Computed values

formula & system & functional & remark & result \\
\hline
am-Ga$_2$O$_3$ & Ga atom (bonded to 4 O; 3.26 Å from the defect) at an O vacancy holding two H (charge +2; as one H on metal and a hydroxyl; the missing O was bonded to 3 Ga; nearest metals Ga at 1.8 Å, Ga at 1.8 Å, Ga at 2.3 Å, Ga at 2.9 Å and Ga at 3.3 Å) & LAK on r²SCAN geometries & such values missed their lab check; a learned potential made the glass & C_Q (e²qQ/h) of ⁷¹Ga 14.6 MHz \\
Ga-Zn-O in the amorphous phase (Ga:Zn at. ratio 5:1) & Ga atom (neighbours O at 1.84, 1.86 and 1.89 Å; H at 1.58 Å; nearest metal Ga at 2.77 Å; 1.58 Å from the defect) at an O vacancy with one H 2.4 Å away (charge -1; as H on metal; the missing O was bonded to 2 Ga and 1 Zn; the metals nearest to the vacant site are Ga at 1.5 Å, Zn at 1.7 Å, Ga at 2.1 Å, Ga at 2.6 Å and Ga at 2.9 Å) & HSE06 on r²SCAN geometries & such values missed their lab check; a learned potential made the glass; metals trap two of the electrons & C_Q (e²qQ/h) of ⁷¹Ga 13.5 MHz; asymmetry η$_Q$ of the quadrupole coupling tensor 0.41 \\
amorphous mixed oxide of indium, gallium and zinc in the atomic proportions 2:3:1 & Ga atom (bonded to 4 O; 3.88 Å from the defect) at an O vacancy holding one H (charge +1; as H on metal; the missing O was bonded to 2 In and 2 Ga; nearest metals Ga at 1.9 Å, Ga at 2.2 Å, In at 2.4 Å, In at 2.4 Å and Zn at 3.5 Å) & HSE06 on r²SCAN geometries & such values missed their lab check; a learned potential made the glass & C_Q (e²qQ/h) of ⁷¹Ga 15.4 MHz \\
amorphous In-Ga oxide (In:Ga = 1:5) & Ga atom (bonded to 5 O; 3.96 Å from the defect) at an O vacancy with one H 2.9 Å away (charge -1; as H on metal; the missing O was bonded to 4 Ga; the metals nearest to the vacant site are Ga at 1.4 Å, Ga at 1.5 Å, Ga at 2.4 Å, Ga at 3.5 Å and Ga at 3.8 Å) & LAK on r²SCAN geometries & such values missed their lab check; a learned potential made the glass; metals trap two of the electrons, and in HSE06 such forms are almost never as stable as charge +1 & C_Q (e²qQ/h) of ⁷¹Ga -29.4 MHz \\